DFT results

| Formula | Case | Theory | Remark | Activation barrier from the adsorbed reactant [eV] |
|---|---|---|---|---|
| reaction Ru(PhEt)* → Ru(cyclo[C(CH2CH2)CHCHCHCHCH])* + H* on Ru(10-15) precovered with 13.3 O per nm² | 1.35 nm² cell, PhEt: ethylbenzene | rev-vdW-DF2 | this method missed its lab check on clean surfaces' barriers; the surface itself rearranges; the search may have missed a lower arrangement of the layer | 2.22 |